Computed values

According to r2SCAN+rVV10, C7H6CuIN4 in P-1 has a CBM effective mass of 4.90 m_0.
At the r2SCAN meta-GGA level, K6 O23 U5 V2 in P2_1/c, #14 shows a CBM effective mass of 49.00 m_0.
At the r2SCAN+rVV10 level, Br4 Ge1 Mg1 in C2/m, #12 shows a CBM effective mass of 0.50 m_0.
According to r2SCAN+rVV10, Ba13 P22 Si6 Sn8 in I-42m, #121 has a CBM effective mass of 0.85 m_0.
According to r2SCAN meta-GGA, Cd2 Cl2 F5 Rb3 in I4/mmm, #139 has a CBM effective mass of 0.50 m_0.
According to r2SCAN meta-GGA, H2 Li1 Na1 in R-3m, #166 has a CBM effective mass of 0.72 m_0.
At the r2SCAN+rVV10 level, C2H6ClCuN7 in P2_1/c, #14 shows a CBM effective mass of 36.00 m_0.
At the r2SCAN meta-GGA level, K2HgGeO4 in I-4 shows a CBM effective mass of 0.46 m_0.
According to r2SCAN meta-GGA, Ba5Ru2O9(O2) in C2/c has a CBM effective mass of 5.90 m_0.
According to r2SCAN+U, Fe3 Ni2 O24 P6 Te1 in R3, #146 has a CBM effective mass of 2.20 m_0.
At the r2SCAN+U+rVV10 level, MnInBrCl2 in P21/m shows a CBM effective mass of 0.61 m_0.
At the r2SCAN meta-GGA level, Li1 Na1 Se3 Zr1 in P2_1/m, #11 shows a CBM effective mass of 1.20 m_0.
At the r2SCAN+rVV10 level, KNa2AgCl4 in Cmcm shows a CBM effective mass of 0.49 m_0.
At the r2SCAN meta-GGA level, wolframite-type scandium orthoniobate in P2/c, #13 shows a CBM effective mass of 2.30 m_0.
According to r2SCAN+rVV10, C13H13N5O6 in P-1, #2 has a CBM effective mass of 10.00 m_0.
At the r2SCAN+rVV10 level, C9H8N4O2S in P-1, #2 shows a CBM effective mass of 7.30 m_0.